Simulation summary

At the r²SCAN level, Ti substituting for In in MgAg2InF7 (space group Imma) (1 in 4) shows a ΔE_sub of -3.46 eV. At the r²SCAN level, Zn3Mg3S5Se (space group P1, #1) shows a cell volume per atom of 21.6 A^3/atom. According to PBEsol, a gold-for-palladium substitution in L10 HgPd (25% Au substitution) has an electronic density of states near the Fermi level (within about 0.4 eV) of 0.336 states/eV per atom. According to r²SCAN, the (110) face of Cr5Mo4 (space group I4/mmm, #139) (18.9 Å thin film) has a surface energy σ of 2.91 J m⁻². At the PBEsol level, Al6NP3As2 (space group Pm, #6) (remark: doubtful: the gap is so narrow that the bands may be crossed or inverted) shows a calculated band gap of 0.04 eV. According to PBEsol+SOC, a neutral Sr vacancy in Sr2NH (space group R-3m) (28-atom cell) has a net μ_spin per cell of 1.999 Bohr magnetons, a maximum local spin moment of 0.366 Bohr magnetons and a highest atom-resolved orbital moment m_L in absolute value of 0.002 Bohr magnetons. At the HISS level, TiZnF6 (space group R-3, #148) shows a calculated band gap of 7.57 eV. At the r2SCAN+D3(BJ) level, SiBiTe3 (space group P-31m, #162) shows a conduction-band effective mass of 0.25 m_e. According to PBEsol, AlGa4Au3Y2 (space group C222, #21) has a lattice constant a of 5.770 Å, a b-axis lattice constant of 5.798 Å and a c lattice constant of 11.28 Å. According to r2SCAN+SOC, the (11-20) face of AlGa3N2P2 (space group R3m, #160) (7.0 Å thin film) (remark: doubtful: it includes the strain energy of another functional's geometry) has a surface energy σ of 0.57 J m⁻². At the PBEsol level, AgMgBa (space group P4/nmm, #129) shows an electronic density of states near the Fermi level (within about 0.4 eV) of 0.780 states/eV per atom. At the PBEsol level, VCr7 (space group I4/mmm) shows a calculated band gap of 0.00 eV. According to PBEsol+DMFT, NiAs-type CoS (space group P63/mmc) has a max. long-lived d moment (PM state) of 0.286 Bohr magnetons, a maximum equal-time d-shell moment of 1.415 Bohr magnetons and a quasiparticle mass enhancement of 1.591. According to r2SCAN+SOC, a selenium-for-sulfur substitution (next to 3 Hf and 3 Sc) in HfSc3C2S2 (space group P3m1, #156) (site fraction 1/8) has an electronic density of states near the Fermi level (within about 0.4 eV) of 0.262 states/eV per atom. According to PBEsol, the (10-10) face of Zn3Au4Y (space group R-3m, #166) (6.4 Å thin film) has a work function Φ of 4.25 eV. At the r²SCAN level, the (100) face of ordered InP0.2As0.8 (space group Imm2, #44) (4.3 Å thin film) shows an ionization potential of 5.38 eV. According to PBEsol, the (100) face of Cu2PtFe (space group I-4m2, #119) (7.4 Å thin film) has an electronic density of states near the Fermi level (within about 0.2 eV) of 0.795 states/eV per atom, an electron spin polarization in an energy window around E_F of -64.94 % and a maximum local spin moment of 3.121 Bohr magnetons. According to PBEsol, Cu2Ag8Mn (space group C2/m, #12) has a ΔH_f of 0.12 eV per atom. At the M06-SX level, a neutral vacant gallium site (site 2 of 2) in Al2Ga2SrBa (space group P4mm, #99) (supercell size: 24 atoms) shows an electronic density of states near the Fermi level (within about 0.4 eV) of 0.301 states/eV per atom. At the PBEsol+D3(BJ) level, CaCs2Cl2I2 (space group I4/mmm, #139) shows a ΔH_f of -2.42 eV per atom. At the PBEsol level, antiperovskite SnBa3O shows a modulus of rigidity (Hill average) of 28.15 GPa, a Young's modulus E in the Hill approximation of 68.76 GPa, a stiffness matrix element C11 of 78.91 GPa, a stiffness matrix element C12 of 22.22 GPa, a stiffness matrix element C44 of 28.02 GPa and a Voigt-Reuss-Hill Poisson ratio ν_VRH of 0.221. At the OFR2 level, Sb substituting for Sn in ZrNbSn (space group I4/mmm) (1 in 10) shows an electronic density of states near the Fermi level (within about 0.4 eV) of 0.561 states/eV per atom. According to PBEsol, the (001) surface of Ca3InN3 (space group Cmcm) (7.5 Å film) has an EA of 3.20 eV. According to r²SCAN, the (110) face of MgSr8Ba2 (space group C2/m, #12) (18.2 Å thin film) has a work function Φ of 2.38 eV. At the AM05 level, a neutral vacant silicon site (site 11 of 14) in ordered Sn0.0625Ge0.0625Si0.875 (space group P1, #1) (48-atom supercell, referenced to the pure elements) (remark: doubtful: it includes the strain energy of another functional's geometry) shows an energy of formation of 3.11 eV. At the HSE06 level, the (010) face of Al5Cu2Co2Ir (space group C2/m, #12) (4.0 Å thin film) shows a work function Φ of 4.34 eV. At the r2SCAN+rVV10 level, a manganese-for-niobium substitution in AlV3Nb2 (space group P63/mmc, #194) (site fraction 1/12) shows a ΔE_sub of 0.80 eV. According to HSE12, an aluminum-for-gallium substitution (site 1 of 3) in ordered In0.25Ga0.75As (space group Pm, #6) (site fraction 1/12) has a calculated largest energy gap near the Fermi level of 1.202 eV and a calculated energy separation between the highest filled and lowest empty states of 1.202 eV. In the lab, In0.25Ga0.75As (alloy, F-43m) shows a band gap of 1.18 eV (film, strained on GaAs, optical measurement). At the SevenNet-0 (machine-learned potential) level, a neutral vacant chlorine site in PdPbCs2Cl6 (space group Fm-3m, #225) (40-atom supercell, referenced to the pure elements) shows an energy of formation of 0.91 eV. According to r²SCAN, Cu2V6Ti3Ta (space group R3m, #160) has a calculated band gap of 0.00 eV. According to PBEsol, a neutral yttrium self-interstitial in Y2MgS3 (space group P-3m1, #164) (24-atom supercell, referenced to the pure elements) has an energy of formation of 4.38 eV. At the r²SCAN level, an antimony-for-platinum substitution in PtTe5 (space group Cmmm, #65) (site fraction 1/6) (remark: doubtful) shows an electronic density of states near the Fermi level (within about 0.4 eV) of 0.286 states/eV per atom.